First-principles data

The (11-20) surface of AgCoO2 (R-3m) (4.3 Å film) was studied in r2SCAN, where its surface energy per unit area equals 1.8 J/m^2.
Within PET-OMat-S (machine-learned potential), a (100)-oriented GaAl2PAs2 surface (Imm2) (4.0 Å film) is found to have a surface energy per unit area of 0.6 J/m^2.
Within PET-MAD-S 1.6 (machine-learned potential), a (001)-oriented α-VNaO3 surface (8.3 Å film) is found to have a surface energy per unit area of 0.5 J/m^2.
Within PET-OMat-S+D3(BJ) (machine-learned potential), a (0001)-oriented beta-Si3N4 surface (P6_3/m) (4.4 Å film) is found to have a surface energy per unit area of 3.2 J/m^2. As measured, Si3N4 (phase not stated) has a mean surface energy of 1.8 J/m² (clean powder surface).
a (11-20)-oriented Al6YLa surface (P-6m2) (9.6 Å film) was studied in r2SCAN (remark: doubtful: it includes the strain energy of another functional's geometry), where its surface energy per unit area equals 1.2 J/m^2.
Within LDA, the (11-20) surface of MgCdS2 (P3m1) (8.1 Å film) is found to have a surface energy per unit area of 0.6 J/m^2.
Within r2SCAN, a (10-10)-oriented TiTa2C3 surface (P-3m1) (10.8 Å film) (remark: doubtful: it includes the strain energy of another functional's geometry) is found to have a surface energy per unit area of 3.9 J/m^2.
Within MACE-MPA-0 (machine-learned potential), a (010)-oriented IrGe surface (Pnma) (7.1 Å film) is found to have a surface energy per unit area of 1.4 J/m^2.